DFT results

Si(100)-(2×1) surface with all dimers doubly occupied by Br (one per dimer atom), one impact of a neutral 50 eV Ar atom, incident at 30° from the normal, on a line that passes 1.73 Å from Br 2.1 Å above the top and 1.54 Å from Si 1.2 Å below the top, slab at 0 K, depths below the host's highest atom, negative above it; r²SCAN molecular dynamics (remark: the slab is thin for this impact; one trajectory, not a mean); projectile depth after 0.8 fs: -4.96 angstrom; projectile depth after 5 fs: -4.39 angstrom; projectile depth after 9.2 fs: -3.83 angstrom; projectile depth after 13.4 fs: -3.27 angstrom; projectile depth after 17.8 fs: -2.71 angstrom; projectile depth after 22.6 fs: -2.14 angstrom